| Formula | Symmetry | Functional | Result |
|---|---|---|---|
| trigonal Ca3NbFe2S9 | P-3m1 | HSE06 | magnetization M 0.67 μ_B/atom |
| trigonal Sb2CuTe4 | P3m1 | LDA | formation energy from the elements 0.12 eV atom⁻¹ |